| crystal | theory | electron-phonon resistivity at 300 K [uOhm cm] |
|---|---|---|
| sudburyite (palladium monoantimonide) | PBEsol + spin-orbit coupling | 15.0 |